First-principles data

Q: What does r2SCAN+rVV10 give for the reaction O-ZnMe* + H2O → O-Zn(OH)* + CH4 (co-reactant's ligand exchange; following O-H* + ZnMe2 → O-ZnMe* + CH4; the grafted Zn is bonded to one O and one OH of the surface) on hydroxylated rutile SnO2(110), with 4.7 terminal OH and 4.7 bridging OH per nm² (1.29 nm² cell) (remark: sensitive to the slab's thickness)?
A: The q_B(reacting Zn, TS) is 1.27 e, the q_B(reacting C, TS) is -0.44 e, the q_B(reacting O, TS) is -1.26 e and the q_B(reacting H, TS) is 0.46 e.

Task: estimate the r2SCAN+rVV10 result for the ligand transfer F* + TiBr4 → Br* + TiFBr3, which hands Br to a top Zn atom (originally bonded to 4 F and 1 O) on fluorinated wurtzite ZnO(101̄0) with 11.9 F/nm² (periodic surface cell, 1.34 nm² in area) (remark: the surface is metastable, as it has a lower form).
Answer: Bader atomic charge of the reacting zinc atom in the transition-state structure 1.36 e, Bader atomic charge of the reacting fluorine atom in the transition-state structure -0.74 e, Bader atomic charge of the reacting titanium atom in the transition-state structure 1.99 e and Bader atomic charge of the reacting bromine atom in the transition-state structure -0.53 e